First-principles data

Task: estimate the DFT (PBEsol) result for cubic Sr₂TaTiO₆ (Fm-3m, No. 225).
Answer: volume 12 Å³/atom